Simulation summary

When an As vacancy paired with Be replacing Ga in GaAs (N↑ − N↓ equivalent to 0 μB at q = +2 and 1 μB at q = +1) is calculated with DD-r²SCAN (remark: one charge is never the lowest (negative U); such values missed their lab check), the emission FWHM at 0 K for electron capture in charge state +2 is 0.13 eV.
When C on O's site next to La on Hf's site in monoclinic HfO2 in P21/c (on the O site with 4 Hf neighbours at a mean 2.20 Å, net spin 0 μB at charge -1 and 1 μB at charge -2, in a metastable form at charge -1) is calculated with HSE06 (remark: a lower electronic state was found; the host also self-traps holes; such values missed their lab check), the emission FWHM at 0 K for hole capture in charge state -2 is 0.46 eV.
When Ta replacing Ti in rutile TiO$_2$ (N↑ − N↓ equivalent to 0 μB at q = +1 and 1 μB at q = 0) is calculated with HSE06 (remark: depends on the cell's size; the host also self-traps holes; such values missed their lab check), the emission FWHM at 0 K for hole capture in charge state 0 is 0.55 eV.
We ran HSE06 on In on Si's site next to Te on Si's site in diamond cubic Si in Fd-3m (net spin 0 μB at charge +1 and 1 μB at charge 0) (remark: depends on the cell's size; such values missed their lab check) and found that its emission FWHM at 0 K for hole capture in charge state 0 is 0.06 eV.
We ran HISS on a C vacancy paired with a substitutional B impurity in C in Fd$\bar{3}$m (N↑ − N↓ equivalent to 1 μB at q = 0 and 2 μB at q = -1) (remark: such values missed their lab check) and found that its emission FWHM at 0 K for electron capture in charge state 0 is 0.26 eV and its emission FWHM at 0 K for hole capture in charge state -1 is 0.27 eV.
We ran DD-r²SCAN on As replacing O in baddeleyite (ZrO$_2$) (at the O site with 3 Zr neighbors (average distance 2.09 Å), spin moment 0 μB in the +5 charge state and 1 μB in the +4 charge state, with the +4 charge state in a metastable structure) (remark: it has rearranged away from the named sites; one charge is never the lowest (negative U); the host also self-traps holes; such values missed their lab check) and found that its emission FWHM at 0 K for hole capture in charge state +4 is 0.53 eV.
We ran HISS on a N self-interstitial paired with Fe replacing Ga in GaN (N↑ − N↓ equivalent to 4 μB at q = 0 and 3 μB at q = -1) (remark: such values missed their lab check) and found that its emission FWHM at 0 K for electron capture in charge state 0 is 0.38 eV and its emission FWHM at 0 K for hole capture in charge state -1 is 0.38 eV.
When an O vacancy paired with Ga replacing Hf in ordered Hf$_{0.5}$Zr$_{0.5}$O$_2$ in Pc (2Hf+1Zr-coordinated O site (mean 2.11 Å), net spin polarization 0 μB in the +1 charge state and 1 μB in the 0 charge state, +1 state taken in its metastable configuration) is calculated with DD-r²SCAN (remark: one charge is never the lowest (negative U); such values missed their lab check), the emission FWHM at 0 K for electron capture in charge state +1 is 0.46 eV.
We ran HSE06 on interstitial Ag in α-Al2O3 in R-3c (net spin 1 μB at charge +2 and 0 μB at charge +1) (remark: the same atoms are lower as another defect; such values missed their lab check) and found that its emission FWHM at 0 K for electron capture in charge state +2 is 0.78 eV.
When a C self-interstitial paired with P replacing C in 4H-SiC (C_h site, net magnetic moment 0 μB at q = +3 and 1 μB at q = +2, not the lowest-energy form but a metastable one at q = +2) is calculated with r2SCAN (remark: it has rearranged away from the named sites; the pair isn't bound at some charges; such values missed their lab check), the emission FWHM at 0 K for electron capture in charge state +3 is 0.34 eV.
When Pd replacing Ga in GaP (N↑ − N↓ equivalent to 1 μB at q = -2 and 0 μB at q = -3) is calculated with HSE06 (remark: such values missed their lab check), the emission FWHM at 0 K for hole capture in charge state -3 is 0.14 eV.
When B replacing Be in wurtzite BeO in P6$_3$mc (N↑ − N↓ equivalent to 1 μB at q = 0 and 0 μB at q = -1) is calculated with DD-r²SCAN (remark: one charge is never the lowest (negative U); such values missed their lab check), the emission FWHM at 0 K for hole capture in charge state -1 is 1.18 eV.
We ran HISS on an Al vacancy paired with Ca replacing Al in AlN (N↑ − N↓ equivalent to 1 μB at q = +1 and 0 μB at q = 0) (remark: the same atoms are lower as another defect; such values missed their lab check) and found that its emission FWHM at 0 K for electron capture in charge state +1 is 0.58 eV and its emission FWHM at 0 K for hole capture in charge state 0 is 0.52 eV.
We ran DD-r²SCAN on vanadium replacing Y in cubic Y$_2$O$_3$ (Y site surrounded by 6 O atoms averaging 2.28 Å away, m$_{tot}$(q = +2) = 0 μB, m$_{tot}$(q = +1) = 1 μB) (remark: such values missed their lab check) and found that its emission FWHM at 0 K for electron capture in charge state +2 is 0.60 eV.
We ran r2SCAN on a vacancy of O next to a vacancy of O in alpha-quartz SiO2 in P3221 (net spin 0 μB at charge +2 and 1 μB at charge +1) (remark: one charge is never the lowest (negative U); an unsure charge correction; such values missed their lab check) and found that its emission FWHM at 0 K for hole capture in charge state +1 is 0.65 eV.
We ran r2SCAN on Ti replacing La in hexagonal La$_2$O$_3$ in P$\bar{3}$m1 (N↑ − N↓ equivalent to 0 μB at q = -1 and 1 μB at q = -2) (remark: the spin is unsure; a lower electronic state was found; the host also self-traps holes; such values missed their lab check) and found that its emission FWHM at 0 K for hole capture in charge state -2 is 0.43 eV.
We ran HSE06 on an O self-interstitial paired with H at an interstitial site in β-Ga$_2$O$_3$ (net magnetization 1 μB (q = 0), 0 μB (q = -1), metastable geometry for q = -1) (remark: one charge is never the lowest (negative U); the host also self-traps holes; such values missed their lab check) and found that its emission FWHM at 0 K for hole capture in charge state -1 is 0.49 eV.
When Te replacing O in ZnO (N↑ − N↓ equivalent to 1 μB at q = +1 and 0 μB at q = 0) is calculated with HSE06 (remark: such values missed their lab check), the emission FWHM at 0 K for electron capture in charge state +1 is 0.37 eV.